* orthorhombic K₂Cu₅Te₅ [Cmcm, #63]: DFT (r2SCAN) B_0 27 GPa
* cubic ErCu₄Au [F4̄3m, #216]: DFT (r2SCAN) (remark: 4f moments left out) net magnetization 0.00 μB/atom
* CuBe2GaTe4 [I-42m]: DFT (r2SCAN) minimum swap energy ΔE_swap over pairs of unlike atoms 0.18 eV
* BiGaTeO6 [P312]: DFT (r2SCAN) elongation of the equilibrium crystal habit 1, flatness of the Wulff construction 1.169, area fraction of the dominant facet family in the Wulff shape 42 %, ⟨γ⟩_Wulff 0.91 J m⁻², formation energy of a 5-nanometer particle -1.394 eV/atom, Wadell sphericity of the Wulff polyhedron 0.93